Computed values

Rh₂AgGa₃ (P4/mmm, tetragonal) / HSE06 (remark: doubtful: it relaxed to a cell whose proportions differ from the given one's by over 8%) / computed band gap 0.00 eV